Simulation summary

According to r²SCAN+rVV10, monoclinic (P21/c) Hf0.5Zr0.5O2 with Ce on 6.25% of the cation sites (clamped to the polar phase's (111) plane at +3% biaxial strain, in its own lowest orientation, one quasi-random Hf15Zr15Ce2O64 cell) has a Q_Bader(Ce), mean of 2.41 e, a Q_Bader(Hf), mean of 2.72 e, a Q_Bader(Zr), mean of 2.68 e and a Q_Bader(O), mean of -1.34 e.
According to r²SCAN+rVV10, monoclinic P21/c ZrO2 doped with 6.25% Ce on the cation sites (epitaxial constraint: polar phase (001), biaxial strain -3%, orientation of lowest energy for this phase, 1 SQS, Zr30Ce2O64) (remark: the monoclinic phase is strongly distorted) has a Q_Bader(Ce), mean of 2.40 e, a Q_Bader(Zr), mean of 2.68 e and a Q_Bader(O), mean of -1.33 e.